Relaxed structures from a DFT study of these cases:
- Co(CO)3(NO) adsorbed on a full inhibitor layer of butanethiol (bound by BuSH → C4H9S* + ½ H2; 6.1 per nm²) on bare Cu(111)
- the reaction Co(CO)3(NO) → Co(CO)3* + NO* at a full inhibitor layer of butanethiol (bound by BuSH → C4H9S* + ½ H2; 6.1 per nm²) on bare Cu(111)
- the reaction [C4H9S]* + Co(CO)3(NO) → [C4H9S]Co(CO)2(NO)* + CO at a full inhibitor layer of butanethiol (bound by BuSH → C4H9S* + ½ H2; 6.1 per nm²) on bare Cu(111)
- the reaction Co(CO)3(NO) → Co(CO)2(NO)* + CO* at a full inhibitor layer of butanethiol (bound by BuSH → C4H9S* + ½ H2; 6.1 per nm²) on bare Cu(111)
- Co(CO)3(NO) adsorbed on a full inhibitor layer of butanethiol (bound by BuSH → C4H9S* + ½ H2; 6.1 per nm²), less one molecule per cell, on bare Cu(111)
- the reaction [C4H9S]* + Co(CO)3(NO) → [C4H9S]Co(CO)2(NO)* + CO at a full inhibitor layer of butanethiol (bound by BuSH → C4H9S* + ½ H2; 6.1 per nm²), less one molecule per cell, on bare Cu(111)
- the reaction Co(CO)3(NO) → Co(CO)2(NO)* + CO* at a full inhibitor layer of butanethiol (bound by BuSH → C4H9S* + ½ H2; 6.1 per nm²), less one molecule per cell, on bare Cu(111)
- the reaction Co(CO)3(NO) → Co(CO)3* + NO* at a full inhibitor layer of butanethiol (bound by BuSH → C4H9S* + ½ H2; 6.1 per nm²), less one molecule per cell, on bare Cu(111)

They can include metastable forms and reference structures, such as a clean host or a free molecule. Learned potentials proposed many of the starting structures, and made any amorphous part.

A slab (C35CoCu108H72NO4S8), relaxed in r2SCAN+rVV10 with the first 54 atoms held:
229
Lattice="13.0813 0 0 -6.5407 11.3288 0 0 0 30" pbc="T T F"
Cu 2.907 0 6
Cu 7.267 0 6
Cu 11.628 0 6
Cu 0.727 1.259 6
Cu 5.087 1.259 6
Cu 9.448 1.259 6
Cu -1.454 2.518 6
Cu 2.907 2.518 6
Cu 7.267 2.518 6
Cu 0.727 3.776 6
Cu 5.087 3.776 6
Cu 9.448 3.776 6
Cu -1.454 5.035 6
Cu 2.907 5.035 6
Cu 7.267 5.035 6
Cu -3.634 6.294 6
Cu 0.727 6.294 6
Cu 5.087 6.294 6
Cu -1.454 7.553 6
Cu 2.907 7.553 6
Cu 7.267 7.553 6
Cu -3.634 8.811 6
Cu 0.727 8.811 6
Cu 5.087 8.811 6
Cu -5.814 10.07 6
Cu -1.453 10.07 6
Cu 2.907 10.07 6
Cu 1.454 0 8.056
Cu 5.814 0 8.056
Cu 10.174 0 8.056
Cu -0.727 1.259 8.056
Cu 3.634 1.259 8.056
Cu 7.994 1.259 8.056
Cu 1.454 2.518 8.056
Cu 5.814 2.518 8.056
Cu 10.174 2.518 8.056
Cu -0.727 3.776 8.056
Cu 3.634 3.776 8.056
Cu 7.994 3.776 8.056
Cu -2.907 5.035 8.056
Cu 1.454 5.035 8.056
Cu 5.814 5.035 8.056
Cu -0.727 6.294 8.056
Cu 3.634 6.294 8.056
Cu 7.994 6.294 8.056
Cu -2.907 7.553 8.056
Cu 1.454 7.553 8.056
Cu 5.814 7.553 8.056
Cu -5.087 8.811 8.056
Cu -0.727 8.811 8.056
Cu 3.634 8.811 8.056
Cu -2.907 10.07 8.056
Cu 1.454 10.07 8.056
Cu 5.814 10.07 8.056
Cu 2.17 1.249 10.118
Cu 6.526 1.265 10.117
Cu 10.905 1.256 10.112
Cu -0.006 2.511 10.071
Cu 4.355 2.523 10.086
Cu 8.729 2.513 10.12
Cu 2.194 3.765 10.117
Cu 6.539 3.75 10.101
Cu 10.902 3.765 10.108
Cu -0.013 5.043 10.14
Cu 4.354 5.034 10.145
Cu 8.717 5.016 10.114
Cu -2.181 6.292 10.104
Cu 2.153 6.25 10.096
Cu 6.548 6.267 10.135
Cu 0.009 7.527 10.127
Cu 4.369 7.518 10.079
Cu 8.714 7.533 10.085
Cu -2.186 8.798 10.128
Cu 2.154 8.822 10.108
Cu 6.525 8.789 10.129
Cu -4.37 10.053 10.082
Cu -0.009 10.069 10.092
Cu 4.349 10.062 10.118
Cu -2.186 11.316 10.081
Cu 2.177 11.301 10.096
Cu 6.542 11.313 10.091
Cu 2.848 7.494 11.994
Cu 7.201 0.015 12.109
Cu 9.503 1.223 12.114
Cu 0.746 1.282 12.137
Cu 5.065 1.286 12.13
Cu 0.753 3.781 12.088
Cu 5.088 3.766 12.139
Cu 9.44 6.292 12.111
Cu -3.624 8.77 12.132
Cu 5.07 8.793 12.148
Cu -1.478 10.143 12.129
Cu 7.246 10.098 12.126
Cu -3.666 11.235 12.099
Cu 5.113 11.271 12.136
Cu 7.324 2.461 12.191
Cu -1.415 2.571 12.152
Cu 2.897 2.57 12.161
Cu 9.484 3.716 12.192
Cu -1.4 5.034 12.169
Cu 7.309 4.961 12.173
Cu 5.116 6.282 12.188
Cu -1.459 7.492 12.166
Cu 7.278 7.469 12.172
Cu 0.685 8.821 12.165
Cu 2.898 10.056 12.217
Cu 2.941 5.016 12.271
Cu 0.737 6.261 12.302
S 3.556 1.125 13.84
S 8.526 0.272 13.912
S 12.354 1.257 13.904
S -2.788 4.934 13.942
S 3.549 8.606 13.949
S -5.083 8.823 13.88
S -0.899 8.924 13.912
S 6.625 3.678 13.994
C 5.481 6.506 14.005
C 3.013 4.749 14.235
N 0.81 6.288 14.274
Co 2.544 6.56 14.364
H 9.01 2.384 14.9
H 4.629 10.432 14.933
O 3.19 3.893 15.017
O -0.004 6.153 15.132
O 5.81 6.708 15.088
H 5.308 0.274 15.241
H 1.103 0.44 15.233
H -0.926 4.11 15.243
C 9.043 1.369 15.289
H 5.148 2.042 15.333
H 7.673 5.444 15.284
H -3.59 7.662 15.348
H -3.278 9.405 15.345
C 4.45 9.435 15.337
H 0.58 10.121 15.348
C 4.599 1.098 15.359
C 0.394 1.257 15.384
H 0.948 2.198 15.354
H 0.903 8.396 15.411
C -4.061 8.648 15.409
H 5.413 8.927 15.405
C 0.109 9.141 15.444
H 10.088 1.104 15.467
C -1.989 4.217 15.454
C 7.37 4.426 15.525
H 10.673 3.221 15.576
H 8.275 3.862 15.739
C 2.741 6.495 16.086
H 7.213 1.623 16.379
H 5.421 4.746 16.395
C 8.204 1.192 16.539
H -1.934 6.104 16.473
H 3.241 0.003 16.623
C 3.753 0.974 16.612
H 2.976 1.741 16.594
H 7.32 8.101 16.597
C -4.922 8.801 16.648
H 2.797 8.887 16.625
H 8.046 0.126 16.729
H 12.166 0.129 16.658
C -0.406 1.098 16.665
H 11.893 1.86 16.702
C 6.403 4.373 16.693
C -2.239 5.075 16.676
H -1.341 8.127 16.672
C -0.712 9.021 16.713
C 3.728 9.456 16.68
H -5.363 9.805 16.664
H -1.392 9.875 16.795
H 9.768 5.107 16.895
H 3.429 10.483 16.915
H 6.255 3.332 16.988
O 2.855 6.286 17.212
H 9.068 2.875 17.58
H 7.114 6.195 17.582
H 4.903 7.894 17.577
H -0.406 4.564 17.671
H 5.443 0.449 17.847
C 8.879 1.811 17.761
C 4.591 8.916 17.815
H 1.254 0.461 17.875
C 4.591 1.136 17.878
C 0.454 1.206 17.919
H 9.865 1.348 17.887
H 5.015 2.143 17.882
H 0.95 2.183 17.933
C -1.481 4.543 17.888
C 6.904 5.167 17.897
H -3.695 7.557 17.9
H 0.72 7.988 17.934
C -4.132 8.562 17.931
C 0.192 8.948 17.945
H 5.514 9.503 17.872
H 0.969 9.718 17.875
H -1.745 3.493 18.045
H -3.288 9.257 17.972
H 7.858 4.752 18.244
H 4.952 5.617 18.724
C 8.073 1.644 19.041
H 7.11 2.153 18.971
C 5.897 5.171 19.04
H -1.482 6.378 19.029
H 2.995 8.297 19.14
H 12.226 0.046 19.205
H 7.873 0.587 19.242
C 3.802 0.931 19.164
C -0.348 1.014 19.199
C -1.774 5.334 19.152
H 7.259 8.016 19.179
C -4.983 8.716 19.184
C 3.875 8.944 19.157
H -3.198 11.268 19.2
H 3.003 1.669 19.254
H 11.969 1.787 19.309
C -0.555 9.122 19.261
H -5.399 9.725 19.255
H -0.984 10.123 19.34
H 5.683 4.153 19.379
H -2.843 5.316 19.388
H -1.377 8.411 19.354
H 3.539 9.957 19.402
H 8.605 2.053 19.902
H 6.268 5.733 19.9
H 4.447 1.029 20.041
H -1.233 4.937 20.013
H 4.527 8.604 19.965
H 0.295 1.058 20.081
H -4.398 8.533 20.088
H 0.111 8.977 20.115

A slab (C34CoCu108H72NO3S8), relaxed in r2SCAN+rVV10 with the first 54 atoms held:
227
Lattice="13.0813 0 0 -6.5407 11.3288 0 0 0 30" pbc="T T F"
Cu 2.907 0 6
Cu 7.267 0 6
Cu 11.628 0 6
Cu 0.727 1.259 6
Cu 5.087 1.259 6
Cu 9.448 1.259 6
Cu -1.454 2.518 6
Cu 2.907 2.518 6
Cu 7.267 2.518 6
Cu 0.727 3.776 6
Cu 5.087 3.776 6
Cu 9.448 3.776 6
Cu -1.454 5.035 6
Cu 2.907 5.035 6
Cu 7.267 5.035 6
Cu -3.634 6.294 6
Cu 0.727 6.294 6
Cu 5.087 6.294 6
Cu -1.454 7.553 6
Cu 2.907 7.553 6
Cu 7.267 7.553 6
Cu -3.634 8.811 6
Cu 0.727 8.811 6
Cu 5.087 8.811 6
Cu -5.814 10.07 6
Cu -1.453 10.07 6
Cu 2.907 10.07 6
Cu 1.454 0 8.056
Cu 5.814 0 8.056
Cu 10.174 0 8.056
Cu -0.727 1.259 8.056
Cu 3.634 1.259 8.056
Cu 7.994 1.259 8.056
Cu 1.454 2.518 8.056
Cu 5.814 2.518 8.056
Cu 10.174 2.518 8.056
Cu -0.727 3.776 8.056
Cu 3.634 3.776 8.056
Cu 7.994 3.776 8.056
Cu -2.907 5.035 8.056
Cu 1.454 5.035 8.056
Cu 5.814 5.035 8.056
Cu -0.727 6.294 8.056
Cu 3.634 6.294 8.056
Cu 7.994 6.294 8.056
Cu -2.907 7.553 8.056
Cu 1.454 7.553 8.056
Cu 5.814 7.553 8.056
Cu -5.087 8.811 8.056
Cu -0.727 8.811 8.056
Cu 3.634 8.811 8.056
Cu -2.907 10.07 8.056
Cu 1.454 10.07 8.056
Cu 5.814 10.07 8.056
Cu 6.525 1.25 10.11
Cu 2.166 1.252 10.12
Cu 10.908 1.254 10.124
Cu -0.007 2.513 10.079
Cu 4.357 2.527 10.093
Cu 8.739 2.509 10.108
Cu 6.536 3.746 10.081
Cu -2.169 3.763 10.115
Cu 2.19 3.768 10.124
Cu 4.342 5.016 10.114
Cu 8.72 5.015 10.107
Cu -2.179 6.291 10.105
Cu 2.153 6.256 10.106
Cu 6.547 6.274 10.107
Cu 0.01 7.53 10.128
Cu 4.354 7.533 10.054
Cu 8.718 7.533 10.083
Cu -2.186 8.799 10.134
Cu 2.159 8.829 10.124
Cu 6.533 8.796 10.118
Cu -4.365 10.056 10.082
Cu -0.006 10.072 10.098
Cu 4.351 10.061 10.133
Cu -2.186 11.316 10.078
Cu 2.184 11.298 10.114
Cu 6.545 11.311 10.098
Cu -0.012 5.051 10.152
Cu 2.855 7.509 12.011
Cu 7.215 0.027 12.142
Cu 9.503 1.227 12.131
Cu 0.733 1.283 12.148
Cu 5.069 1.293 12.123
Cu 7.308 2.481 12.124
Cu 0.75 3.787 12.095
Cu 7.283 4.989 12.131
Cu -3.638 6.304 12.109
Cu 5.082 6.292 12.087
Cu -3.637 8.773 12.14
Cu 5.118 8.757 12.13
Cu -5.813 10.096 12.138
Cu -1.475 10.148 12.129
Cu -3.66 11.246 12.095
Cu 5.123 11.254 12.148
Cu -1.415 2.566 12.18
Cu 2.892 2.572 12.158
Cu 9.47 3.714 12.168
Cu 5.091 3.792 12.165
Cu -1.402 5.034 12.189
Cu 7.264 7.44 12.152
Cu -1.45 7.494 12.164
Cu 0.706 8.83 12.165
Cu 2.951 5.028 12.272
Cu 0.747 6.266 12.337
Cu 2.934 10.041 12.281
S 3.556 1.126 13.84
S 12.309 1.241 13.935
S 10.208 4.962 13.913
S 7.916 8.782 13.881
S -0.872 8.924 13.899
S 8.535 0.327 13.952
S 6.494 3.873 13.959
S 3.829 8.466 13.975
C 3.081 4.78 14.25
N 0.854 6.286 14.316
Co 2.597 6.554 14.37
H 8.7 2.52 14.945
H 5.77 5.971 14.916
O 3.246 3.901 15.009
H 5.492 9.718 15.126
H 5.3 0.21 15.208
H 1.134 0.579 15.248
H 5.283 1.989 15.231
H 0.939 2.334 15.24
C 6.519 5.231 15.218
H 7.507 5.697 15.157
O 0.04 6.157 15.178
H -3.393 9.683 15.222
C 4.664 1.092 15.315
C 8.935 1.516 15.305
C 0.407 1.386 15.359
H 10.019 1.415 15.414
H -1.071 4.332 15.395
H -3.491 7.921 15.361
H 0.996 8.489 15.355
C -4.075 8.844 15.372
C 0.141 9.163 15.425
H 0.526 10.182 15.369
C -2.153 4.336 15.498
C 4.761 8.99 15.484
H 10.582 3.311 15.596
H 5.303 8.095 15.799
C 2.851 6.559 16.084
H 3.692 10.601 16.404
H 7.157 1.459 16.501
H -2.407 6.239 16.458
H 3.242 0.178 16.641
C 3.855 1.085 16.596
C 8.215 1.205 16.602
H 3.163 1.931 16.584
H 5.213 4.272 16.622
C 6.233 4.67 16.598
H -1.151 7.941 16.631
H 7.411 8.194 16.648
C -4.91 8.98 16.631
H 2.918 9.047 16.616
C 3.893 9.544 16.6
H -5.454 9.933 16.612
H 12.217 0.348 16.742
C -0.341 1.308 16.677
H -1.112 2.083 16.705
H 9.371 5.101 16.749
C -2.619 5.185 16.663
C -0.668 8.921 16.682
H -1.469 9.664 16.749
H 8.262 0.132 16.81
H 6.905 3.825 16.791
O 3.053 6.432 17.211
H 5.794 6.59 17.451
H 8.844 3.034 17.557
C 6.404 5.715 17.695
H 7.445 6.06 17.711
H 5.462 0.349 17.837
H 1.364 0.709 17.843
C 4.743 1.177 17.833
C 8.837 1.96 17.774
H 5.337 2.093 17.762
H 1.1 2.438 17.803
C 0.583 1.474 17.88
H 9.889 1.664 17.859
H -3.506 7.946 17.878
H 0.975 8.207 17.867
C -4.068 8.886 17.899
C 0.21 8.989 17.928
H -3.316 9.681 17.902
H 5.563 9.825 17.934
H 0.748 9.943 17.94
H -1.917 3.674 18.021
C -1.959 4.766 17.976
H -0.919 5.111 17.98
C 4.569 9.368 17.958
H 4.733 8.3 18.132
H 3.594 11.018 18.972
C 3.961 1.187 19.14
C 8.124 1.71 19.097
H 7.103 2.092 19.072
H 4.965 4.865 19.069
C 6.008 5.189 19.067
C 3.758 9.947 19.107
C -0.15 1.385 19.212
H 3.279 2.04 19.18
H 9.363 4.88 19.235
C -2.701 5.281 19.202
H -2.782 6.37 19.194
H -1.11 7.881 19.243
H 7.425 8.178 19.196
C -0.578 8.835 19.221
C -4.898 8.966 19.171
H 2.781 9.465 19.175
H -5.418 9.925 19.243
H 3.361 0.28 19.255
H 12.428 0.422 19.32
H 8.067 0.641 19.319
H -0.91 2.165 19.302
H -1.32 9.631 19.329
H 6.626 4.334 19.353
H 6.123 5.953 19.839
H 8.644 2.196 19.926
H 4.631 1.253 20
H 0.541 1.496 20.05
H -2.198 4.993 20.127
H -4.273 8.859 20.061
H 0.077 8.87 20.094
H 4.267 9.808 20.063
